First-principles data

We ran rev-vdW-DF2 on CH2CHCH* → CHCHCH* + H* on Mo(110) (remark: this method missed its lab check) and found that its intrinsic activation energy of the surface step, from the adsorbed reactant is 0.39 eV.

We ran rev-vdW-DF2 on the elementary step HCOOH* + * → HCO* + OH* on Ru(0001) (remark: this method missed its lab check) and found that its intrinsic activation energy of the surface step, from the adsorbed reactant is 0.26 eV and its transition-state energy relative to the gas-phase reactant is -0.58 eV.

We ran RPBE//rev-vdW-DF2 on the reaction RhCp(CO)2* → RhCp(CO)* + CO* on Rh(111) precovered with 1.3 (Cp) per nm² (1.57 nm² cell) (remark: it may split as it lands) and found that its intrinsic activation energy of the surface step, from the adsorbed reactant is 0.09 eV.